Within PBEsol on HSE06 geometries, Hf on Si's site next to Zr on Si's site in α-quartz SiO2 in P3221 (charge +1, spin 1/2, about C1 symmetry, nucleus: Si with 4 O at 1.60 to 1.62 Å, 3.28 Å from the atom with the most spin) is found to have an atomic spin population (Voronoi partitioning) of 0.000 electrons. Within DD-PBE0 on HSE06 geometries, the Se–vacancy complex (Se_P–V_P) in ZB indium phosphide (charge +1, spin 1/2, about C1 symmetry, nucleus: In with 4 P at 2.55 to 2.57 Å, 8.4 Å from the atom with the most spin) (remark: this charge is never the stable one) is found to have an atomic spin population (Voronoi partitioning) of 0.016 electrons. Mg on Al's site next to Y on Al's site in alpha-Al2O3 in R-3c (charge +2, spin 3/2, about C1 symmetry, nucleus: Y with 8 O at 2.07 to 3.00 Å, part of the defect, 3.05 Å from the atom with the most spin) was studied in r2SCAN on HSE06 geometries, where its atomic spin population (Voronoi partitioning) equals 0.018 electrons. Within r2SCAN on HSE06 geometries, the Mg–Sc complex (Mg_Si–Sc_Si) in 4H-silicon carbide (4H polytype, charge -1, spin 1, on the hexagonal site of Si and the quasi-cubic site of Si, about C1 symmetry, nucleus: Si with 4 C at 1.80 to 1.89 Å, 1.8 Å from the atom with the most spin) (remark: the ground state is unsure) is found to have an atomic spin population (Voronoi partitioning) of 0.002 electrons.